PET-MAD-S 1.6 (machine-learned potential) run on SrAu4Sb2 in R-3m finished: C11 = 102.3 GPa, C12 = 90.92 GPa, C13 = 48.68 GPa, C33 = 63.00 GPa, C44 = 2.87 GPa
HSE06 hybrid DFT run on Sr2In in P-62m, #189 (remark: doubtful) finished: density of states N(E) averaged over approximately E_F ± 0.2 eV = 0.556 states/eV per atom